Calculated properties

InGaZnO$_4$ in a low-density amorphous state at 4.75 g/cm³, In atom (bonded to 4 O; to 5 O without the defect; 2.57 Å from the defect) at an O vacancy (charge 0; the missing O was bonded to 2 In, 1 Ga and 1 Zn; nearest metals Zn at 1.8 Å, Ga at 1.9 Å, In at 2.6 Å, In at 2.6 Å and Ga at 3.3 Å); HSE06 on r2SCAN geometries (remark: such values missed their lab check, which had only other elements; a learned potential made the glass); ¹¹⁵In quadrupolar coupling constant C_Q: 407 MHz